{"formula": "Ba2CuTeO6", "sg": "I4/mmm", "xc": "HSE06, on the structure from r2SCAN+U, of the electrons alone, at long wavelengths", "optical index n": 2.052, "birefringence": 0.104}
{"formula": "ZnGeAsP", "sg": "I212121", "case": "temperature: 300, mass of: Zn, mass: 9.0", "xc": "Boltzmann equation in r2SCAN, with Zn's mass set to 9", "relative coherence contribution to the lattice thermal conductivity at 300 K (BTE, r2SCAN, one element's mass changed) [%]": 0.00, "Γ_4ph/Γ_total of heat-carrying phonons at 300 K (r2SCAN, BTE, mass of one element changed) [%]": 7.0, "phonon mean free path at 50% cumulative lattice thermal conductivity at 300 K (BTE, r2SCAN, one element's mass changed) [nm]": 320.0, "lattice thermal conductivity along the a axis at 300 K from the Boltzmann transport equation in r2SCAN with the atomic mass of one element changed [W/m-K]": 32.11, "κl,b (300 K, BTE, r2SCAN, mass substitution on one element) [W/m-K]": 33.38, "κL along c at 300 K (r2SCAN BTE, mass of one atomic species changed) [W/m-K]": 30.71}
{"formula": "GaPr2", "sg": "Pnma", "xc": "Meep, on r2SCAN+rVV10", "ER of the wire-grid polarizer (WGP) at 193 nm [dB]": 12.2, "wire-grid transmittance T at λ = 193 nm [%]": 26}
{"formula": "PtIn6Ge2O9", "sg": "Fm-3m", "xc": "r2SCAN+rVV10", "bulk modulus B0 [GPa]": 145}
{"formula": "SnHgLi2Se4", "sg": "I-42m", "xc": "r2SCAN+rVV10", "atomic volume [Å3/atom]": 25.7}
{"formula": "InMg2AgSe4", "sg": "Cm", "case": "(31-1) slab", "xc": "r2SCAN", "surface energy per unit area [J/m2]": 0.45}
{"formula": "Bi2CoY6", "sg": "P-62m", "xc": "revTPSS", "ΔEf [eV/atom]": -0.52}
{"formula": "V2O5", "sg": "C2/m", "xc": "r2SCAN+rVV10", "shear elastic modulus [GPa]": 40, "Young's modulus E [GPa]": 102}